Computed values

Within HSE06-D3(BJ)//r2SCAN+rVV10, the reaction O-InMe2* + glycol → O-InMe(OCH2CH2OH)* + CH4 (co-reactant's ligand exchange; following O-H* + InMe3 → O-InMe2* + CH4; the grafted In is bonded to one O and one OH of the surface) on (101) face of α-cristobalite (SiO2) bearing 4.9 single silanols (≡Si–OH) per square nanometre (1.63 nm² cell) (remark: not checked against measurements; includes a rearrangement of the surface) is found to have an adsorption energy prior to reaction (negative values indicate binding) of -1.14 eV.